Formula, Case, Functional, VBM of the upper half of the slab vs. vacuum [eV], LUMO energy of the top half of the slab with respect to the vacuum level [eV]
"β-Si3N4(10-10) with 4.5 NH2 per nm² and 4.5 NH per nm², after exchanging 0.8 NH2 per nm² for F", 1.32 nm² surface cell, HSE06//r2SCAN+rVV10, -5.64, -0.77
"α-quartz SiO2(10-10) with 7.6 vicinal silanols per nm², after adsorbing 3.1 HF per nm²", 1.31 nm² surface cell, HSE06//r2SCAN+rVV10, -8.84, -1.10